Calculated properties

compound & symmetry & case & functional & result \\
\hline
ordered Cs1.5Rb0.5S & P-4m2 & at a pressure of 1.5 GPa & DFT (PBEsol) & lowest zone-center optical phonon frequency (negative if imaginary) 46.42 1/cm; ⟨ε_∞⟩ 3.717; n_∞ (orientational average) 1.928; Δn (n_e − n_o) -0.001 \\
Na2CdCl4 & Cmmm & - & PBEsol+D3(BJ) & lowest zone-center optical phonon frequency (negative if imaginary) 61.62 1/cm; ⟨ε_∞⟩ 2.895; n_∞ (orientational average) 1.702 \\